Computed values

Task: estimate the HSE06 result for ThSO₄F₂ (C2/c).
Answer: calculated smallest valence-to-conduction band separation at the same k-point 7.46 eV

Task: estimate the r2SCAN+D4 result for beta-MoZnO₄.
Answer: ρ 5.78 g cm⁻³ and energy relative to competing phases -42 meV per atom
Experiment gives MoZnO4 (P-1) a density of 4.34 g/cm³.

Q: What does r2SCANh give for KLi2As (R-3m)?
A: The atomic volume is 23.6 A^3/atom.

Task: estimate the r2SCAN+rVV10 result for CuCrS2 (R3m).
Answer: noncollinear (NCL) energy gain ΔE vs. the lowest collinear (CL) state 0.0 meV per magnetic atom, frozen-geometry noncollinear (NCL) energy gain 0.0 meV per magnetic atom, E(lowest coplanar or collinear) − E(noncoplanar) 0.0 meV per magnetic atom, E(trial's own order) − E(lowest order found, collinear or not) 0.0 meV per magnetic atom, m_net per magnetic atom (spins free to rotate) 0.00 μ_B and magnetisation with non-collinear order allowed 0.00 T

Task: estimate the r²SCAN result for Pt₂PdB₂ (P6₃/mmc).
Answer: net spin moment 0.00 μ_B/atom

Q: What does r²SCAN give for AlNiLuSi₂ (I4̄m2)?
A: The shear modulus of elasticity is 59.3 GPa and the Young's modulus is 154 GPa.

Task: estimate the r2SCAN+D4 result for C₂O₂S₃ (P2₁).
Answer: calculated energy gap 3.11 eV

Task: estimate the r²SCAN result for PdNbP₈ (P3̄1c).
Answer: net spin moment 0.07 μ_B/atom

Q: What does r²SCAN give for Y₂PI (P6₃/mmc) (no spin)?
A: The compression modulus is 56 GPa.

Q: What does r2SCAN+rVV10 give for CsSbBSe₃ (C2/m)?
A: The atomic volume is 30.4 A^3/atom.

Q: What does r²SCAN give for CrLiSe₂ (R3̄m)?
A: The ρ is 4.85 g cm⁻³, the energy relative to competing phases is 18 meV per atom and the atomization energy per atom is 3.63 eV per atom.

Q: What does HSE06 give for H₂SO₄ (C2/c)?
A: The calculated smallest valence-to-conduction band separation at the same k-point is 8.72 eV.

Task: estimate the HSE06 result for LiClO₄·H₂O (P1).
Answer: calculated smallest valence-to-conduction band separation at the same k-point 8.12 eV

Q: What does HSE06 give for InLuS₂ (R3̄m)?
A: The calculated energy gap is 1.21 eV.

Q: What does r²SCAN give for LuAgNaF₅ (Pm)?
A: The formation energy from the elements is -3.19 eV per atom.

Task: estimate the r²SCAN result for CoFe₂B (Pnma).
Answer: atomic volume 9.7 A^3/atom

Task: estimate the r2SCAN+U+rVV10 result for Rb₂MnSO₄F₃ (P2₁/c).
Answer: net spin moment 0.00 μ_B/atom

Q: What does r²SCAN give for Mg2BeH6 (P-1)?
A: The atomic volume is 9.5 A^3/atom.

Task: estimate the r²SCAN result for FeTlF₆ (Fm3̄m).
Answer: ρ 4.57 g cm⁻³, energy relative to competing phases 50 meV per atom and atomization energy per atom 3.77 eV per atom

Q: What does r2SCAN+rVV10 give for Mo₅Cs₃S₁₀Cl₃ (P2₁)?
A: The ρ is 3.83 g cm⁻³, the energy relative to competing phases is 63 meV per atom and the atomization energy per atom is 4.51 eV per atom.

Task: estimate the r2SCAN+rVV10 result for FeTe (Cmme).
Answer: net spin moment 0.00 μ_B/atom

Q: What does r2SCAN+U give for CrBiO₄ (I4₁/a) (remark: the magnetic order is undecided)?
A: The net spin moment is 0.17 μ_B/atom.

Q: What does GGA-PBE give for Nb₅Si₃C Nowotny phase?
A: The net spin moment is 0.00 μ_B/atom.

Task: estimate the HSEsol result for Rb₃Sb₇ (R3m).
Answer: net spin moment 0.00 μ_B/atom